[DFT-HSE06] near-interface C_O plus H in an a-HfO₂/a-InGaZn₄O₇ stack, in the amorphous InGaZn₄O₇, 3.7 Å away from interface 1 (remark: one site in one model; shallow levels aren't counted; the passivant doesn't stay bonded at the defect; includes a wider rearrangement of the stack): stable charge across the gap of amorphous InGaZn4O7 = 5 e
[HISS] regular Zn atom (as a self-trapping site) near the interface of amorphous Al2O3 on amorphous InGaZn4O7, within a-InGaZn₄O₇, 0.4 Å beyond interface 2, first shell of 4 O (remark: one site in one model; shallow levels aren't counted): stable charge across the gap of amorphous InGaZn4O7 = 0.00 e